First-principles data

a-InZnO (In:Zn = 5:1), In atom (bonded to 5 O; 2.86 Å from the defect) at an O vacancy holding two H (charge +2; as one H on metal and a hydroxyl; the missing O was bonded to 3 In; nearest metals In at 2.0 Å, In at 2.3 Å, In at 2.7 Å, Zn at 2.8 Å and In at 3.5 Å) by HSE06 on r2SCAN geometries (remark: such values missed their lab check, which had only other elements; a learned potential made the glass) => ¹¹⁵In quadrupole coupling C_Q (eQV_zz/h) 214 MHz
amorphous In2O3, In atom (bonded to 6 O; 3.86 Å from the defect) at interstitial H (charge -1; as H on metal; nearest metals In at 1.7 Å, In at 3.1 Å, In at 3.1 Å, In at 3.2 Å and In at 3.5 Å) by HSE06 on r2SCAN geometries (remark: such values missed their lab check, which had only other elements; a learned potential made the glass; usually not the lowest form at this charge; includes a lasting rearrangement of the glass) => ¹¹⁵In quadrupole coupling C_Q (eQV_zz/h) -153 MHz
a-InGaO (In:Ga = 2:1), In atom (bonded to 6 O; 3.84 Å from the defect) at an O vacancy holding one H (charge -1; as H on metal; the missing O was bonded to 3 In and 1 Ga; nearest metals In at 1.9 Å, Ga at 2.1 Å, In at 2.1 Å, In at 2.6 Å and In at 3.3 Å) by HSE06 on r2SCAN geometries (remark: such values missed their lab check, which had only other elements; a learned potential made the glass; the structure isn't a minimum in HSE06; it may ionize in a larger cell; metals trap two of the electrons, and in HSE06 such forms are almost never as stable as charge +1) => ¹¹⁵In quadrupole coupling C_Q (eQV_zz/h) 257 MHz
a-InGaO (In:Ga = 3:1), In atom (bonded to 5 O at 2.02 to 2.28 Å), melt-quench model no. 8, without defects by r2SCAN (remark: such values missed their lab check, which had only other elements; a learned potential made the glass) => ¹¹⁵In quadrupole coupling C_Q (eQV_zz/h) -254 MHz, ηQ 0.70
amorphous In-Ga-Zn oxide (In:Ga:Zn = 10:1:1), In atom (bonded to 6 O; 2.65 Å from the defect) at two interstitial H from a split H2 (charge 0; as one H on metal and a hydroxyl; the metals nearest to either H are In at 1.9 Å, In at 2.0 Å, In at 2.5 Å, In at 2.6 Å and In at 2.7 Å) by HSE06 on r2SCAN geometries (remark: such values missed their lab check, which had only other elements; a learned potential made the glass) => ¹¹⁵In quadrupole coupling C_Q (eQV_zz/h) -219 MHz
amorphous In-Ga-Zn oxide (In:Ga:Zn = 2:3:1), In atom (bonded to 6 O; 3.69 Å from the defect) at interstitial H (charge -1; as a hydroxyl; nearest metals Zn at 2.2 Å, In at 2.4 Å, In at 2.6 Å, In at 2.8 Å and Ga at 3.3 Å) by HSE06 on r2SCAN geometries (remark: such values missed their lab check, which had only other elements; a learned potential made the glass; metals trap two of the electrons, and in HSE06 such forms are almost never as stable as charge +1) => ¹¹⁵In quadrupole coupling C_Q (eQV_zz/h) -200 MHz
a-InZnO (In:Zn = 1:1), In atom (bonded to 6 O at 2.11 to 2.31 Å) (the higher in coupling of 2 such), melt-quench model no. 5, without defects by HSE06 on r2SCAN geometries (remark: such values missed their lab check, which had only other elements; a learned potential made the glass) => ¹¹⁵In quadrupole coupling C_Q (eQV_zz/h) 206 MHz
a-In–Ga–Zn–O with cation ratio In:Ga:Zn = 3:2:1, In atom (bonded to 6 O at 2.15 to 2.29 Å), melt-quench model no. 7, without defects by r2SCAN (remark: such values missed their lab check, which had only other elements; a learned potential made the glass) => ¹¹⁵In quadrupole coupling C_Q (eQV_zz/h) -70 MHz, ηQ 0.68
InGaZnO4 with an amorphous structure, In atom (bonded to 5 O; to 6 O without the defect; 2.44 Å from the defect) at an O vacancy holding one H (charge -1; as H on metal; the missing O was bonded to 1 In, 1 Ga and 1 Zn; nearest metals Ga at 1.7 Å, Zn at 1.7 Å, In at 2.4 Å, Ga at 2.6 Å and In at 2.9 Å) by r2SCAN (remark: such values missed their lab check, which had only other elements; a learned potential made the glass; it may ionize in a larger cell; metals trap two of the electrons, and in HSE06 such forms are almost never as stable as charge +1) => ¹¹⁵In quadrupole coupling C_Q (eQV_zz/h) 268 MHz, ηQ 0.27
amorphous In-Ga-Zn oxide (In:Ga:Zn = 2:1:1), In atom (bonded to 5 O and 1 H; to 6 O without the defect; 1.91 Å from the defect) at interstitial H (charge -1; as H on metal; nearest metals In at 1.8 Å, In at 1.9 Å, Zn at 2.7 Å, Zn at 3.0 Å and In at 3.2 Å) by r2SCAN (remark: such values missed their lab check, which had only other elements; a learned potential made the glass; usually not the lowest form at this charge) => ¹¹⁵In quadrupole coupling C_Q (eQV_zz/h) -144 MHz, ηQ 0.81
a-In–Ga–Zn–O with cation ratio In:Ga:Zn = 2:1:3, In atom (bonded to 5 O; 2.96 Å from the defect) at an O vacancy with one H 3.7 Å away (charge +1; as H on metal; the missing O was bonded to 3 In and 2 Zn; the metals nearest to the vacant site are Zn at 2.2 Å, In at 2.2 Å, In at 2.3 Å, In at 2.5 Å and Zn at 2.5 Å) by r2SCAN (remark: such values missed their lab check, which had only other elements; a learned potential made the glass) => ¹¹⁵In quadrupole coupling C_Q (eQV_zz/h) 147 MHz, ηQ 0.15
amorphous In-Ga-Zn oxide (In:Ga:Zn = 1:3:2), In atom (bonded to 5 O at 2.06 to 2.29 Å), defect-free, quenched sample 6 by r2SCAN (remark: such values missed their lab check, which had only other elements; a learned potential made the glass; the sign means little, as η is near 1) => ¹¹⁵In quadrupole coupling C_Q (eQV_zz/h) 194 MHz, ηQ 0.96
amorphous In-Zn oxide (In:Zn = 2:1), In atom (neighbours O at 2.06, 2.17, 2.17, 2.22 and 2.23 Å; H at 1.92 Å; nearest metal In at 2.97 Å; 1.92 Å from the defect) at interstitial H (charge -1; as H on metal; nearest metals In at 1.9 Å, In at 2.0 Å, In at 2.2 Å, In at 3.0 Å and Zn at 3.3 Å) by LAK on r2SCAN geometries (remark: such values missed their lab check, which had only other elements; a learned potential made the glass; usually not the lowest form at this charge; includes a lasting rearrangement of the glass) => ¹¹⁵In quadrupole coupling C_Q (eQV_zz/h) -180 MHz, ηQ 0.32
amorphous In-Ga-Zn oxide (In:Ga:Zn = 1:1:2), In atom (bonded to 6 O; 3.66 Å from the defect) at interstitial H (charge -1; as H on metal; nearest metals Zn at 1.7 Å, Zn at 1.8 Å, Zn at 2.8 Å, Zn at 3.0 Å and In at 3.0 Å) by r2SCAN (remark: such values missed their lab check, which had only other elements; a learned potential made the glass; usually not the lowest form at this charge) => ¹¹⁵In quadrupole coupling C_Q (eQV_zz/h) -259 MHz, ηQ 0.14
amorphous In-Ga-Zn oxide (In:Ga:Zn = 3:1:1), In atom (bonded to 6 O; to 5 O without the defect; 2.68 Å from the defect) at interstitial H (charge -1; as a hydroxyl; nearest metals Zn at 2.4 Å, In at 2.6 Å, Ga at 2.6 Å, In at 2.7 Å and In at 2.9 Å) by r2SCAN (remark: such values missed their lab check, which had only other elements; a learned potential made the glass; metals trap two of the electrons, and in HSE06 such forms are almost never as stable as charge +1; includes a lasting rearrangement of the glass; the sign means little, as η is near 1) => ¹¹⁵In quadrupole coupling C_Q (eQV_zz/h) -132 MHz, ηQ 0.91
a-InGaO (In:Ga = 1:1), In atom (bonded to 5 O at 2.03 to 2.32 Å) (the higher in coupling of 2 such), melt-quench model no. 7, without defects by r2SCAN (remark: such values missed their lab check, which had only other elements; a learned potential made the glass) => ¹¹⁵In quadrupole coupling C_Q (eQV_zz/h) 166 MHz, ηQ 0.23